Calculated properties

| formula | space group | theory | result |
|---|---|---|---|
| lanthanum scandium arsenide (La2ScAs2) | P4/mbm | r²SCAN+rVV10 | saturation magnetization 0.055 T; electron spin polarisation at εF 47 % |
| Fe14RhIr | P4/mmm | DFT-r2SCAN | saturation magnetization 2.38 T; electron spin polarisation at εF -60 % |
| C11H7Co2N3O7 | P-1 | r²SCAN+rVV10 | saturation magnetization 0.12 T |
| Sc4CSb2 | I4/mmm | DFT-r2SCAN | saturation magnetization 0.095 T; electron spin polarisation at εF 30 % |
| cesium rubidium osmium oxide (Cs3Rb2OsO6) | C2/m | DFT-r2SCAN | saturation magnetization 0.047 T |
| Sc5Ge2Sb | I4/mcm | DFT-r2SCAN | saturation magnetization 0.14 T; electron spin polarisation at εF 65 % |
| Zr-Pd-Zn compound Zr3Pd2Zn7 | R-3m | DFT-r2SCAN | saturation magnetization 0.16 T; electron spin polarisation at εF 7 % |
| CrNi2Rh5 | I4/mmm | DFT-r2SCAN | saturation magnetization 0.097 T; electron spin polarisation at εF -46 % |
| francium sodium cerium iodide (Fr2NaCeI6) | Fm-3m | r²SCAN+U | saturation magnetization 0.024 T |
| Mn-Fe-Ru compound MnFe4Ru | F-43m | DFT-r2SCAN | saturation magnetization 1.12 T; electron spin polarisation at εF -59 % |
| La-Ni-Cu compound LaNi3Cu | Imma | DFT-r2SCAN | saturation magnetization 0.036 T; electron spin polarisation at εF -27 % |
| LaGdNi4In2 | Pmm2 | DFT-r2SCAN | saturation magnetization 0.56 T; electron spin polarisation at εF 3 % |
| protactinium plutonium sulfide (Pa2PuS6) | C2/m | r²SCAN+rVV10 | saturation magnetization 0.28 T; electron spin polarisation at εF 100 % |
| cesium potassium plutonium iodide (CsK2PuI6) | R3 | r²SCAN+rVV10 | saturation magnetization 0.12 T |
| NpSi | Pnma | DFT-r2SCAN | saturation magnetization 1.20 T; electron spin polarisation at εF 4 % |
| scandium manganese carbide (Sc2Mn17C2) | C2/m | DFT-r2SCAN | saturation magnetization 0.39 T; electron spin polarisation at εF 21 % |